DFT results

Task: estimate the r²SCAN-D4/SMD//B3LYP-D4 result for the aqueous cleavage of the Si-O bond of Si(OH)3-OPO(OH)2 (a cluster model of phosphosilicate glass) by F⁻ with NH4⁺ (3 further explicit waters, etchant at 1 mol/L, its parts already together, associative path) (remark: this method missed its lab check; the change with temperature is unreliable).
Answer: log10 of the Eyring rate per bond in s⁻¹ (80 °C, 1 mol/L of preassociated etchant) 7.7

Q: What does DFT-r2SCAN give for Cu on the Y site (Cu(Y)) in bixbyite yttrium sesquioxide (on the Y site with 6 O neighbours at a mean 2.28 Å, net spin 2 μB at charge 0 and 1 μB at charge -1, in a metastable form at charge -1) (remark: such energies were too low in their lab check)?
A: The vertical emission energy if radiative (electron capture at charge 0) is 2.09 eV and the vertical photoionization energy (electron release from charge -1) is 4.24 eV.

Q: What does r²SCAN+rVV10 give for the etch step (*Si)2(*SiBr)SiBr + HF(g) → (*Si)2SiBrF + *SiHBr (HF breaking the Si-Si dimer bond) on (100) silicon with a 2×1 dimer reconstruction and every dimer atom singly Br-terminated (1.18 nm² cell) (remark: not checked against measurements)?
A: The adsorption energy before reaction (negative if bound) is -0.25 eV and the reaction energy (from the separated reactants to the product) is -0.26 eV.

Task: estimate the HSE06 ΔSCF on r²SCAN+rVV10 geometries result for an N atom (in C8H26HfN4; bonded to 2 C and Hf; one of 2 alike) of reacted Hf(NMe2)4 (turned into C8H26HfN4 (with H2 from the slab, on O)) on AlN(0001), with OH on three in four of the top Al atoms and H2O on the rest (coverage 1.00 per nm²) (remark: its lab check passed, but had no case like this; the slab has an unscreened polarization field; the surface is metastable, as it has a lower form; the slab's own field lowers the top's lines by roughly 0.55 eV against the substrate's; other products may be lower).
Answer: core-level N 1s binding energy (from the vacuum level of the adsorbate-free surface, calibrated to one measured line) 403.73 eV and core-level N 1s binding-energy shift (relative to the substrate's own line) 1.83 eV

Q: What does r²SCAN+rVV10 give for the band of the bend of OH bonded to two Al (the 3rd highest in wavenumber of 3 such; 4 modes per cell) at the reacting site after the step O-H* + O-MoF5* → (O)2MoF4* + HF (earlier: MoF6 binds at O-H and loses F as HF) on hydroxyl-terminated α-Al2O3(0001) (15.3 μ-OH/nm²) (1.4 nm² cell) (remark: such values missed their lab check in r2SCAN+rVV10; the product may have lower forms)?
A: The harmonic wavenumber of the band's lowest mode is 803 cm-1 and the harmonic wavenumber of the band's highest mode is 836 cm-1.

Q: What does HSE06 on r²SCAN geometries give for an O atom (bonded to 2 Ga and 1 Zn at 1.83 to 1.96 Å) in amorphous In-Ga-Zn-O (In:Ga:Zn = 1:4:1) (defect-free, quenched sample 4) (remark: such values missed their lab check; a learned potential made the glass)?
A: The quadrupole coupling C_Q of ¹⁷O is 4.41 MHz.

Task: estimate the DFT-PBEsol result for perovskite BaZrO3 with 1 Sc and 1 Nb both substituting for Zr per 8 formula units (lowest arrangement found, stress-free, space group C2/m, pseudocubic axes a ≤ b ≤ c, single domain at 0 K and fixed strain) (remark: not checked against measurements).
Answer: permittivity between fields of ±1 MV/cm (along c) 75.4, polarization induced by 1 MV/cm (along c) 6.59 μC/cm² and energy density stored at 1 MV/cm (along c) 3.15 J/cm³

Task: estimate the DD-PBE0 on HSE06 geometries result for Sr on Hf's site in HfZrO4 [Pc] (polar orthorhombic phase, Hf and Zr in alternate (001) planes, charge -1, spin 1/2, about C1 symmetry, nucleus: Sr with 8 O at 2.32 to 3.06 Å, part of the defect, 2.34 Å from the atom with the most spin) (remark: this charge is never the stable one; the isotropic part lacks core polarization).
Answer: isotropic ⁸⁷Sr hyperfine coupling a -18.5 MHz and axial ⁸⁷Sr hyperfine coupling b (A∥ = a + 2b) -6.82 MHz

Q: What does r²SCAN + Landauer transport give for Zn at the Σ5 (310)[001] symmetric tilt grain boundary in bcc W (substituting for W, 6.3 solute atoms per nm²) (remark: this method missed its lab check on pure metals' clean boundaries; the solute changed the boundary's structure; may not be converged)?
A: The specific resistance added to the clean boundary's is 0.73 fΩ m², the specific resistance is 1.86 fΩ m², the mean electron reflection probability is 61.8 % and the Landauer conductance per area is 0.3322 ×10¹⁵ S/m².

Q: What does DFT-r2SCAN give for an In atom (bonded to 5 O; to 6 O without the defect; 3.70 Å from the defect) at an O vacancy holding two H (charge +2; as one H on metal and a hydroxyl; the missing O was bonded to 1 In, 1 Ga and 1 Zn; nearest metals Zn at 1.9 Å, Ga at 1.9 Å, In at 2.3 Å, Ga at 3.3 Å and In at 3.7 Å) in amorphous In-Ga-Zn-O (In:Ga:Zn = 3:2:1) (remark: not checked against measurements; a learned potential made the glass; without the cell's charged background, about 0.2 eV higher per unit of positive charge; with the core hole its sign may differ)?
A: The initial-state In 1s binding-energy shift (relative to its element's mean in the defect-free film) is 0.01 eV and the initial-state In 1s binding-energy shift (relative to the same atom without the defect) is 0.10 eV.

Q: What does optB86b-vdW on r²SCAN geometries give for iron impurity atoms dissolved in titanium disilicide (TiSi2) [Cmcm, no. 63] (rich limits set by the pure elements or spontaneous vacancies, ignoring other compounds) (remark: the same calculation in r2SCAN missed its lab check; this route is in doubt)?
A: The equilibrium activation energy of diffusion by Ti vacancies, from its most stable site (Ti-rich) is 9.18 eV and the equilibrium activation energy of diffusion by Ti vacancies, from its most stable site (Si-rich) is 5.60 eV.

Task: estimate the DFT-PBEsol result for the densely packed, square-faceted A step on the (111) facet of nickel (Ni) [Fm-3m, no. 225] (unreconstructed, one layer high, from the vicinal (223) surface with terraces 9.9 Å wide) (remark: such dipoles came out smaller than the few measured ones).
Answer: step dipole moment per period (positive if it lowers the work function) 0.133 D

Task: estimate the PBE0-D3(BJ)/SMD//B3LYP-D4 result for the oxidative attack of aqueous H2O2, together with HCl, on the Ge–Si bond of the SiGe model cluster GeH(OH)2-SiH3 (3 further explicit waters, etchant at 1 mol/L, its parts already together, multistep oxidation) (remark: this method missed its lab check; no saddle was found, so a constrained structure stands in for it).
Answer: Gibbs energy of the second transition state relative to the separated reactants (Ge-Si breaks, 25 °C) 68.3 kJ/mol

Q: What does DFT-r2SCAN give for an O atom (bonded to 1 In, 1 Ga and 1 Zn; 3.16 Å from the defect) at an O vacancy (charge 0; the missing O was bonded to 2 In and 1 Ga; nearest metals In at 1.5 Å, Ga at 1.7 Å, Zn at 2.5 Å, In at 2.7 Å and Ga at 3.0 Å) in low-density non-crystalline InGaZnO4 (mass density 4.75 g/cm³) (remark: not checked against measurements; a learned potential made the glass; includes a lasting rearrangement of the glass; with the core hole its sign may differ)?
A: The initial-state O 1s binding-energy shift (relative to its element's mean in the defect-free film) is 0.05 eV and the initial-state O 1s binding-energy shift (relative to the same atom without the defect) is -0.16 eV.

Task: estimate the PBEsol ΔSCF on HSE06 geometries result for an N atom (bonded to 1 Al at 1.81 Å and 3 Ga at 1.92 to 2.02 Å; 2.0 Å from the defect's centre; 1.5 Å into the Al0.25Ga0.75N from the interface at the metal face (0001) of Al0.25Ga0.75N) at a Ga dangling bond (backed by three N) (charge 0; spin moment 1 μB; 0.5 Å into the Al0.25Ga0.75N from the interface at the metal face (0001) of Al0.25Ga0.75N) in a stack of SiO2 on the polar planes of Al0.25Ga0.75N (remark: atoms' shifts narrowly missed their lab check; one small model of the interface).
Answer: initial-state part of the N 1s shift (relative to the same atom without the defect) 0.00 eV and final-state (screening) part of the N 1s shift (relative to the same atom without the defect) -0.13 eV

Task: estimate the DFT-HSE06 result for wurtzite AlN with Sr on 25% of the cation sites and Sn on 25% of the cation sites (stress-free, one quasi-random Al24Sr12Sn12N48 cell, single domain) (remark: not checked against measurements).
Answer: piezoelectric constant e33 1.46 C/m², piezoelectric constant e31 -0.11 C/m², piezoelectric constant e15 -0.15 C/m² and piezoelectric constant e31,f of a clamped film -0.67 C/m²

Q: What does HSE06 + transition-state theory with a kT/h prefactor give for the oxygen vacancy (V_O) close to the interface of ZnO(11-20) with amorphous Al2O3 (1.7 Å into the amorphous Al2O3 from interface 1, total charge +2, reaction: H in the O vacancy + H on a nearby anion → the vacancy + H2) (remark: one path at one site in one model; not checked against measurements)?
A: The log10 of the zero-point-corrected forward rate per second (at 125 °C) is 9.1, the log10 of the zero-point-corrected forward rate per second (at 400 °C) is 10.9, the log10 of the zero-point-corrected reverse rate per second (at 125 °C) is 8.3 and the log10 of the zero-point-corrected reverse rate per second (at 400 °C) is 10.4.

Task: estimate the optB86b-vdW result for a 5-layer stack of BN in Ab Ca Bc Ab Ba stacking (sites lettered from the bottom, anions in capitals) (remark: not checked against measurements; this method probably binds layers somewhat too strongly).
Answer: interlayer binding energy (per interface) 25.49 meV/Å²

Q: What does DFT-r2SCAN give for near-interface Si dangling bond (back bonds: 2 Si, 1 O) in HfO2 on Si(001) (0.4 Å into the Si from interface 1, the upper (001) face of Si against HfO2, total charge -1, reaction: Si-H + H in a bond of the channel → bare Si + H2) (remark: one path at one site in one model; the bonds that change differ from those named; only H's modes are counted; the same calculation in HSE06 missed its lab check)?
A: The zero-point correction to the forward barrier (with hydrogen) is -0.164 eV, the zero-point correction to the forward barrier (with deuterium) is -0.116 eV, the zero-point correction to the reverse barrier (with hydrogen) is -0.123 eV, the zero-point correction to the reverse barrier (with deuterium) is -0.087 eV, the zero-point correction to the reaction energy (with hydrogen) is -0.041 eV and the zero-point correction to the reaction energy (with deuterium) is -0.029 eV.

Task: estimate the DD-r²SCAN result for the W interstitial (W(i)) in monoclinic hafnium(IV) oxide [P2_1/c, no. 14] (net spin 1 μB at charge +3 and 0 μB at charge +2) (remark: such barriers missed their lab check, and real ones can be far lower).
Answer: classical capture barrier from the configuration-coordinate curves (electron capture at charge +3) 1.38 eV and Marcus capture barrier (electron capture at charge +3) 1.13 eV

Q: What does PBEsol + Landauer transport give for Mg at the Σ5 (210)[001] symmetric tilt grain boundary of Al (fcc) (substituting for Al, 1.12 solute atoms per nm²) (remark: the same calculation in r2SCAN missed its lab check on pure metals' clean boundaries; may not be converged)?
A: The specific resistance added to the clean boundary's is 0.041 fΩ m², the specific resistance is 0.427 fΩ m², the mean electron reflection probability is 38.9 % and the Landauer conductance per area is 0.9116 ×10¹⁵ S/m².

Task: estimate the r²SCAN+rVV10 result for α-quartz SiO2(10-10) with 7.6 vicinal silanols per nm², after adsorbing 6.1 HCl per nm² (1.31 nm² cell).
Answer: shift of the vacuum level from the unmodified surface (against the potential deep in the slab) 0.72 eV

Task: estimate the rev-vdW-DF2 result for CH3CHOH adsorbed on Ir(111) precovered with 1.9 (EtCp) per nm² (1.61 nm² cell).
Answer: net Bader charge on the adsorbate -0.14 e, work function change on adsorption -0.02 eV and highest harmonic wavenumber of the adsorbate 3359 cm-1

Task: estimate the ωB97X-D3(BJ) result for the ligand-exchange pathway from Ta(CH3)3Cl2 + Zn(C2H5)2 to Ta(C2H5)(CH3)2Cl2 + Zn(C2H5)(CH3) in the gas phase.
Answer: Ta-C distance (reacting bond in the first reactant) 2.14 Å, Ta-C Mayer bond order (reacting bond in the first reactant) 1.10, Hirshfeld charge on the Ta in the first reactant 0.68 e, Zn-C distance (reacting bond in the second reactant) 1.96 Å, Zn-C Mayer bond order (reacting bond in the second reactant) 0.97 and Hirshfeld charge on the Zn in the second reactant 0.48 e

Q: What does optB88-vdW//rev-vdW-DF2 give for atomic H adsorbed on Si-terminated IrSi(011) (axes b < a < c) precovered with 8.9 CH3 per nm² (1.57 nm² cell) (remark: the same calculation in rev-vdW-DF2 missed its lab check on clean surfaces; the layer has a lower arrangement that the search missed)?
A: The formation energy (against H2(g)) is -0.55 eV and the change in adsorption energy from the clean surface (positive if weaker) is -0.26 eV.

Task: estimate the r²SCAN+rVV10 result for Na-doped monoclinic Hf0.5Zr0.5O2 (P21/c) with Na on 6.25% of cation sites and charge-compensating vacancies on 4.69% of O sites (stress-free, one quasi-random Hf15Zr15Na2O61 cell).
Answer: mean Born effective charge of Na 1.11 e, mean Born effective charge of Hf 5.08 e, mean Born effective charge of Zr 5.16 e and mean Born effective charge of O -2.55 e

Task: estimate the r²SCAN+rVV10 result for the reaction Zr* + 4 F* + 3 NH3(g) → ZrF(NH2)3(g) + 3 HF(g) at the added Zr atom (originally bonded to 6 F) on (100) surface of β-ZrF4 with one ZrF4 unit added (1.54 nm² cell) (remark: this method missed its lab check on which materials etch).
Answer: overall reaction energy per atom removed 5.91 eV

Q: What does ωB97M-V/SMD//B3LYP-D4 give for aqueous-phase scission of the Si-N linkage of the cluster SiH(OH)2-NHSiH3 (model for Si3N4) by HO2⁻, keeping the anion's O-O bond unbroken (3 further explicit waters, etchant at 1 mol/L, associative path) (remark: this method missed its lab check)?
A: The Gibbs energy of the product complex relative to the separated reactants (25 °C) is -26.7 kJ/mol.

Q: What does ωB97X-D3(BJ) give for the entrance-channel complex of the gas-phase RuH2(PF3)3 + CH3OH → RuH3(CH3O)(PF3)3 oxidative addition (singlet)?
A: The O-H distance (bond that the reaction breaks) is 0.96 Å, the O-H Mayer bond order (bond that the reaction breaks) is 0.94, the Ru-O distance (bond that the reaction forms) is 2.22 Å, the Ru-O Mayer bond order (bond that the reaction forms) is 0.31, the Ru-H distance (bond that the reaction forms) is 2.67 Å and the Ru-H Mayer bond order (bond that the reaction forms) is 0.00.

Q: What does r²SCAN+rVV10 give for a shorted capacitor of monoclinic (P21/c) Hf0.5Zr0.5O2 (001) between Ta-ended TaN(111) electrodes (8 cation planes thick, ordered alloy, clamped to the polar phase's lattice, twofold axis a along the polar phase's long axis, rock-salt TaN strained to fit the film, abrupt single-domain model) (remark: not checked against measurements)?
A: The lower principal strain of the electrode to fit the film (positive if tensile) is -2.6 % and the higher principal strain of the electrode to fit the film (positive if tensile) is -2.4 %.

Task: estimate the DFT-r2SCAN result for an In atom (bonded to 5 O at 2.07 to 2.28 Å) in amorphous In-Ga-O with In:Ga = 1:1 (defect-free, quenched sample 8) (remark: such values missed their lab check, which had only other elements; a learned potential made the glass).
Answer: quadrupole coupling C_Q of ¹¹⁵In 334 MHz and field-gradient asymmetry η 0.78

Q: What does optB88-vdW//rev-vdW-DF2 give for the reaction CoF* → Co* + F* on Co/Si-terminated CoSi2(110) (remark: the same calculation in rev-vdW-DF2 missed its lab check)?
A: The activation barrier from the adsorbed reactant is 0.67 eV.